Simulation summary

We ran rVV10 on a sheet of PoHgSe2 (space group C2/m) (2 layers) and found that its electron band mass is 0.40 mₑ.
When KScSe2 (space group R-3m) is calculated with PBEsol, the volume is 25.3 Å³/atom.
When Co3GaAl2(1 1 0) surface (space group P4/mmm) (8.0-Å-thick slab) is calculated with r²SCAN, the near-Fermi-level density of states (DOS, window half-width ≈ 0.2 eV) is 0.636 states/eV per atom.
When a neutral Sr vacancy (site 1 of 4) in Sr6IrRh (space group Amm2) (24-atom cell, from the pure elements) is calculated with PET-OMAD-S (machine-learned potential), the E_form is 1.74 eV.
When Ta3Mo(1 0 0) surface (space group C2/m) (4.6-Å-thick slab) is calculated with r²SCAN, the surface energy is 2.76 J/m².
When Ga substituting for Si (3-fold site) in Yb3Si5 (space group P31m) (1 in 15) is calculated with PET-OMat-S (machine-learned potential), the energy of substitution is 0.04 eV.
We ran HSE06 on a Rh substitutional on Co (Rh_Co) in Co4InO8 (space group F-43m) (1/8 substitution) and found that its total magnetization of the cell is 2 μB and its maximum local spin moment is 1.312 μB.
We ran OFR2 on AgZn4(0 0 1) surface (space group Immm) (13.6-Å-thick slab) (remark: doubtful: it includes the strain energy of another functional's geometry) and found that its surface energy is 1.21 J/m².